rev-vdW-DF2 gives PtZrSe3Te (No. 6) a cell volume per atom of 23.9 Å^3/atom.
r²SCAN gives Sr2SnCl8 (No. 12) a cell volume per atom of 28.3 Å^3/atom.
PET-OMat-S (machine-learned potential) predicts that RbKCuAs (No. 11) has a cell volume per atom of 30.3 Å^3/atom.
HSE gives La6YSe8 (Fm-3m) a cell volume per atom of 29.5 Å^3/atom.